First-principles data

FeCoNi in P3m1, trigonal was studied in SevenNet-0 (machine-learned potential) (remark: without LO-TO splitting), where its maximum zone-center phonon frequency (no LO-TO splitting) equals 252 cm^-1.